{"compound": "cubic AlAu3", "space_group": "Pm-3m", "method": "vdW-DF-cx", "density of states N(E) averaged over approximately E_F ± 0.2 eV [states/eV per atom]": 0.323, "average band velocity magnitude at E_F [10⁵ m/s]": 10.89}
{"compound": "tetragonal TiIrRhIn", "space_group": "I-4m2", "system": "-0.5% biaxial strain in the (001) plane", "method": "GGA-PBEsol", "density of states N(E) averaged over approximately E_F ± 0.2 eV [states/eV per atom]": 0.306, "average band velocity magnitude at E_F [10⁵ m/s]": 6.385, "elastic strain energy [meV per atom]": 0.704, "avg. in-plane stress (+ = tension) [GPa]": -1.315}
{"compound": "tetragonal BaAlGaSn2", "space_group": "I-4m2", "method": "optB88-vdW", "density of states N(E) averaged over approximately E_F ± 0.2 eV [states/eV per atom]": 0.432}
{"compound": "orthorhombic TaW3Nb2", "space_group": "Cmm2", "method": "r²SCAN", "density of states N(E) averaged over approximately E_F ± 0.2 eV [states/eV per atom]": 0.721, "Drude ħω_p (rms average over x, y and z) [eV]": 6.498, "orientation-averaged ρλ product [10⁻¹⁶ Ω m²]": 8.123}
{"compound": "monoclinic Ba2Zn3Al", "space_group": "Cm", "method": "GGA-PBEsol", "density of states N(E) averaged over approximately E_F ± 0.2 eV [states/eV per atom]": 0.704, "Drude ħω_p (rms average over x, y and z) [eV]": 3.288, "orientation-averaged ρλ product [10⁻¹⁶ Ω m²]": 19.68}
{"compound": "A15 Cr3Ge", "system": "-4.5% biaxial strain in the (111) plane", "method": "WC", "density of states N(E) averaged over approximately E_F ± 0.2 eV [states/eV per atom]": 0.729}
{"compound": "tetragonal Si5C", "space_group": "I-4m2", "system": "at 2.5 GPa", "method": "GGA-PBEsol", "density of states N(E) averaged over approximately E_F ± 0.2 eV [states/eV per atom]": 0.069}
{"compound": "trigonal Pd2RhIn3", "space_group": "P-3m1", "method": "HSE06", "density of states N(E) averaged over approximately E_F ± 0.2 eV [states/eV per atom]": 0.421}
{"compound": "FePt2Cu", "space_group": "P4/mmm", "method": "WC", "density of states N(E) averaged over approximately E_F ± 0.2 eV [states/eV per atom]": 0.617, "average band velocity magnitude at E_F [10⁵ m/s]": 5.215, "spin polarization near the Fermi level [%]": -35.66, "maximum local spin moment [μ_B]": 3.026}
{"compound": "HfTiGa2", "space_group": "P4/mmm", "method": "GGA-PBEsol", "density of states N(E) averaged over approximately E_F ± 0.2 eV [states/eV per atom]": 0.653, "average band velocity magnitude at E_F [10⁵ m/s]": 4.869, "Drude ħω_p (rms average over x, y and z) [eV]": 5.409, "Drude ħω_p (ab-plane component) [eV]": 5.733, "unscreened plasma frequency along c [eV]": 4.694, "orientation-averaged ρλ product [10⁻¹⁶ Ω m²]": 9.282}
{"compound": "orthorhombic Sr2Ru4Si2AsP", "space_group": "Amm2", "method": "r²SCAN", "density of states N(E) averaged over approximately E_F ± 0.2 eV [states/eV per atom]": 0.451}
{"compound": "tetragonal Au2AgZn", "space_group": "P4/mmm", "method": "WC", "density of states N(E) averaged over approximately E_F ± 0.2 eV [states/eV per atom]": 0.272, "average band velocity magnitude at E_F [10⁵ m/s]": 11.83, "elastic constant C11 [GPa]": 178.8, "elastic constant C12 [GPa]": 123.6, "elastic constant C13 [GPa]": 143.3, "elastic constant C33 [GPa]": 152.7}
{"compound": "orthorhombic Y2Zn2Al4SiGe", "space_group": "Amm2", "method": "PBEsol+SOC", "density of states N(E) averaged over approximately E_F ± 0.2 eV [states/eV per atom]": 0.478}
{"compound": "rhombohedral La2Ir3Ga", "space_group": "R-3m", "method": "GGA-PBEsol", "density of states N(E) averaged over approximately E_F ± 0.2 eV [states/eV per atom]": 0.514, "Voigt–Reuss–Hill shear modulus [GPa]": 49.65, "Young's modulus E in the Hill approximation [GPa]": 135.0, "elastic constant C11 [GPa]": 262.3, "elastic constant C12 [GPa]": 91.96, "elastic constant C13 [GPa]": 116.1}
{"compound": "ScPdCoIn", "space_group": "F-43m", "method": "HSE06", "density of states N(E) averaged over approximately E_F ± 0.2 eV [states/eV per atom]": 0.318, "spin polarization near the Fermi level [%]": 17.15, "Voigt–Reuss–Hill shear modulus [GPa]": 59.55, "Young's modulus E in the Hill approximation [GPa]": 151.7, "elastic constant C11 [GPa]": 161.8, "elastic constant C12 [GPa]": 86.76}
{"compound": "tetragonal Ti8Hg", "space_group": "I4/mmm", "method": "mTASK", "density of states N(E) averaged over approximately E_F ± 0.2 eV [states/eV per atom]": 0.964}
{"compound": "tetragonal Pt5Au", "space_group": "P4/mmm", "method": "LDA", "density of states N(E) averaged over approximately E_F ± 0.2 eV [states/eV per atom]": 1.461}
{"compound": "WZrSi2", "space_group": "P21/m", "system": "on the lattice of WTiSi2", "method": "r2SCAN+SOC", "density of states N(E) averaged over approximately E_F ± 0.2 eV [states/eV per atom]": 0.346}
{"compound": "Ta2Al", "space_group": "Fmmm", "method": "LDA (VWN)", "density of states N(E) averaged over approximately E_F ± 0.2 eV [states/eV per atom]": 0.702, "average band velocity magnitude at E_F [10⁵ m/s]": 4.373}
{"compound": "tetragonal Pb4HgS3Se2", "space_group": "I4mm", "method": "r2SCAN+SOC", "density of states N(E) averaged over approximately E_F ± 0.2 eV [states/eV per atom]": 0.058}
{"compound": "cubic Ti6GaSb", "space_group": "Pm-3", "method": "WC", "density of states N(E) averaged over approximately E_F ± 0.2 eV [states/eV per atom]": 1.526}
{"compound": "trigonal Zr3S5Te", "space_group": "P3m1", "system": "+1.5% uniaxial strain along [11-20]", "method": "r2SCAN+SOC", "density of states N(E) averaged over approximately E_F ± 0.2 eV [states/eV per atom]": 0.191}
{"compound": "Nb2WAu2", "space_group": "I4/mmm", "method": "HSE06", "density of states N(E) averaged over approximately E_F ± 0.2 eV [states/eV per atom]": 0.416}
{"compound": "tetragonal HfTiPd2Cu2Al2", "space_group": "P-4m2", "method": "SCAN", "density of states N(E) averaged over approximately E_F ± 0.2 eV [states/eV per atom]": 0.424}
{"compound": "orthorhombic Sr3Zn4", "space_group": "Immm", "method": "GGA-PBEsol", "density of states N(E) averaged over approximately E_F ± 0.2 eV [states/eV per atom]": 0.837, "Voigt–Reuss–Hill shear modulus [GPa]": 12.07, "Young's modulus E in the Hill approximation [GPa]": 31.94, "ν_VRH": 0.323, "polycrystalline longitudinal elastic wave velocity v_l [km/s]": 3.193, "polycrystalline transverse sound velocity [km/s]": 1.634}
{"compound": "tetragonal VPd2Cu", "space_group": "P4/mmm", "method": "GGA-PBEsol", "density of states N(E) averaged over approximately E_F ± 0.2 eV [states/eV per atom]": 0.844, "average band velocity magnitude at E_F [10⁵ m/s]": 3.595, "Voigt–Reuss–Hill shear modulus [GPa]": 79.05, "Young's modulus E in the Hill approximation [GPa]": 209.5, "elastic constant C11 [GPa]": 317.0, "elastic constant C12 [GPa]": 127.7}
{"compound": "BaRuPb2O6", "space_group": "R-3", "method": "OFR2", "density of states N(E) averaged over approximately E_F ± 0.2 eV [states/eV per atom]": 0.303, "spin polarization near the Fermi level [%]": 63.08, "maximum local spin moment [μ_B]": 1.319}
{"compound": "WVSiGe", "space_group": "Pmm2", "system": "on the lattice of WTiSiGe", "method": "r2SCAN+rVV10", "density of states N(E) averaged over approximately E_F ± 0.2 eV [states/eV per atom]": 0.694}
{"compound": "cubic TiTa2Mo", "space_group": "F-43m", "method": "LDA", "density of states N(E) averaged over approximately E_F ± 0.2 eV [states/eV per atom]": 1.403, "average band velocity magnitude at E_F [10⁵ m/s]": 4.826}
{"compound": "tetragonal BaFeRhP2", "space_group": "I-4m2", "method": "HSE06", "density of states N(E) averaged over approximately E_F ± 0.2 eV [states/eV per atom]": 0.251, "Voigt–Reuss–Hill shear modulus [GPa]": 61.96, "Young's modulus E in the Hill approximation [GPa]": 153.8, "elastic constant C11 [GPa]": 224.2, "elastic constant C12 [GPa]": 61.97, "elastic constant C13 [GPa]": 54.38}
{"compound": "monoclinic CoGeSTe", "space_group": "Cm", "system": "on the lattice of SnGeSTe", "method": "GGA-PBEsol", "density of states N(E) averaged over approximately E_F ± 0.2 eV [states/eV per atom]": 0.651, "spin polarization near the Fermi level [%]": -60.75, "maximum local spin moment [μ_B]": 1.535}
{"compound": "cubic MgPdCuGa", "space_group": "F-43m", "system": "on the lattice of MgPdCuSi", "method": "SCAN", "density of states N(E) averaged over approximately E_F ± 0.2 eV [states/eV per atom]": 0.275, "average band velocity magnitude at E_F [10⁵ m/s]": 11.54}